| crystal | space group | system | theory | remark | net magnetic moment μ [μB/atom] |
|---|---|---|---|---|---|
| CoAgCl₃ | Cmc2₁ | two-dimensional crystal, layer count 2 | EV93 | not the ground state | 0.60 |